Computed values

Calculations on MnPd4Cu (P-1) with HSE06 yield a calculated band gap of 0.00 eV. With SCAN, we obtain for Y2C electride (R-3m) (+0.75% biaxial strain in the (10-10) plane) a calculated band gap of 0.00 eV. Experiment gives unstrained Y2C (R-3m) a band gap of 0 eV (metallic, no gap). With LDA, we obtain for Fe₅Pt₄Ni (Pmmm) a calculated band gap of 0.00 eV. With HSE06, we obtain for TaAg (P4/mmm) a calculated band gap of 0.00 eV. With TM, we obtain for Hf2ZrSnTe6S2 (P2/m) (on the lattice of Hf2TiSnTe6S2) a calculated band gap of 0.00 eV. With r2SCAN, we obtain for Ge₇Si (P4̄m2) a calculated band gap of 0.49 eV. With HSE06, we obtain for YNi₄Si₆ (I4̄2m) (using the YRu₄Si₆ cell parameters) a calculated band gap of 0.00 eV. With r²SCAN+D3(BJ), we obtain for C₂H₆N₄Se₂ (P2₁/c) (biaxially strained by +1% in the (001) plane) a calculated band gap of 1.48 eV. Calculations on MgZn₃Se₂Te₂ (Cmm2) with PBEsol+U yield a calculated band gap of 1.22 eV. With HSE06, we obtain for Ni₂FeCo (I4̄m2) a calculated band gap of 0.00 eV. With rVV10, we obtain for C₁₆H₆Cl₂N₄ (P2₁/c) (under 4 GPa) a calculated band gap of 1.15 eV. With revTPSS, we obtain for a 2D sheet of Sb₄SSeTe₄ (uniaxial ε = -2% along the shortest lattice translation) a calculated band gap of 0.81 eV.